## isolated ZnO(10-10) slab of 6 cation planes built from the P6_3mc wurtzite phase, 2×1 cell, with 3 H2O taken up on each face per 34 Å² cell
r2SCAN+rVV10 results
remark: not checked against measurements; some molecules are loosely bound and turn easily; sensitive to the arrangement of H; the k-mesh can miss a band edge
energy from the valence band maximum to the vacuum level (average of both surfaces): 6.17 eV
E_vac − E_CBM averaged over both faces: 4.62 eV
computed energy gap (counting any surface states): 1.6 eV

## amorphous InGaZnO4 with a low mass density of 5.24 g cm⁻³, In atom (bonded to 5 O at 2.04 to 2.14 Å), defect-free, quenched sample 4
r²SCAN results
remark: such values missed their lab check, which had only other elements; a learned potential made the glass
¹¹⁵In NQCC (C_Q): 213 MHz
EFG asymmetry parameter η: 0.49

## near-interface oxygen vacancy in a-Al2O3/a-InGaZn4O7, 2.2 Å into the amorphous InGaZn4O7 from interface 1, total charge +2, reaction: H in the O vacancy + H on a nearby anion → the vacancy + H2
HSE06 + transition-state theory with a kT/h prefactor results
remark: one path at one site in one model; the reactants have a lower arrangement; not checked against measurements
log10(k_f/s⁻¹) with zero-point energy correction at 125 °C: -3.2
log10(k_f/s⁻¹) with zero-point energy correction at 400 °C: 3.6

## P substitutional at the Se site of freestanding single-layer 2H-MoSe2
HSE results
remark: a lower bound, as the guest's own compounds aren't counted; not checked against measurements
E_f (q = 0), Mo-rich, μ_P from black P: 0.40 eV
E_f (q = 0), Se-rich, μ_P from black P: 1.56 eV

## SiH2Cl2 on the chlorinated rutile TiO2(110) surface carrying 2.6 terminal and 2.6 bridging Cl atoms per nm², coverage 0.87 per nm², intact
RPBE-D3//r2SCAN+rVV10 results
remark: not checked against measurements; depends on the slab's thickness; at best metastable, as a reacted form is lower in r2SCAN+rVV10
adsorption energy, defined as E(adsorbate/surface) − E(surface) − E(free adsorbate): -0.56 eV

## sinoite (Si2N2O), Sb-for-Si substitution (Sb_Si), in its lowest form at each charge
DD-r2SCAN results
remark: not checked against measurements
defect relaxation volume for q = 0: 10.6 Å³

## gaseous MnI(CO)4, name: tetracarbonyliodomanganese
ωB97M-V//ωB97X-D3(BJ) results
remark: not checked against measurements
EA_ad: 2.30 eV

## shandite-type Ni3Sn2S2, r2SCAN structure
r2SCAN + spin-orbit coupling + Boltzmann transport with a constant mean free path results
remark: not checked against measurements
three-axis average of the transverse orbital MR at a field-mean free path product of 100 T nm: 1.8 %
three-axis average of the transverse orbital MR at a field-mean free path product of 1000 T nm: 48 %
orbital magnetoresistance with field parallel to current (average of three axes, B times mean free path = 100 T nm): 1.4 %
orbital magnetoresistance with field parallel to current (average of three axes, B times mean free path = 1000 T nm): 23 %

## polar orthorhombic (Pca21) ZrO2 with Y on 6.25% of the cation sites and compensating vacancies on 1.56% of the O sites, clamped to the polar phase's (111) plane at +2% biaxial strain, in its own lowest orientation, one quasi-random Zr30Y2O63 cell
GGA-PBEsol results
remark: not checked against measurements
film energy relative to the polar orthorhombic phase (Pca2_1) film: 0.0 meV per formula unit

## bare Ru(0001) surface, reaction Ru(dmbd)(CO)3 → C9H9O3Ru* + H* (by C-H scission; Ru(dmbd)(CO)3 = tricarbonyl(2,3-dimethylbutadiene)ruthenium) at a full inhibitor layer of 3-hexyne (bound by hexyne → C6H9* + ½ H2; 3.2 per nm²), 1.57 nm² cell
rev-vdW-DF2//r2SCAN+rVV10 results
remark: not checked against measurements; a product has no bond to the surface, and might desorb; the inhibitors move aside, over an unknown barrier
energy of the adsorbed products relative to the separated reactants: 1.16 eV

## (701)-oriented Cu surface (space group No. 225), unreconstructed, vicinal to (100)
GGA-PBEsol results
remark: not checked against measurements
workfunction: 4.5 eV
lab value: Cu (Fm-3m): work function = 4.7 eV (photoelectric)

## F at the asymmetric 104° grain boundary (2 -3 5)/(-1 0 -1) in MnP-type NiSi, lowest arrangement found, 3.16 solute atoms per nm²
r2SCAN + Landauer transport results
remark: this method missed its lab check on pure metals' clean boundaries; the solute changed the boundary's structure; may depend on the cell's size; may not be converged
ΔRA relative to the clean boundary: 0.22 fΩ m²
AR: 2.16 fΩ m²
average probability that an electron coming from the (2 -3 5) grain is reflected: 54.8 %
average probability that an electron coming from the (-1 0 -1) grain is reflected: 58.1 %
Landauer G/A: 0.2612 ×10¹⁵ S/m²